Calculated properties

| formula | symmetry | theory | result |
|---|---|---|---|
| monoclinic Ag₂AuF₆ | C2/c | r²SCAN | Au-site V_zz -11.6 ×10²¹ V/m²; asymmetry parameter of the electric field gradient at Au 0.58; abs(C_Q) for Au 153 MHz; highest-frequency Au NQR line 80.9 MHz |
| orthorhombic TaVRhPt | Pmmm | r²SCAN+SOC | MAE density 0.15 MJ/m³; magnetic anisotropy energy (MAE) 0.056 meV per magnetic atom |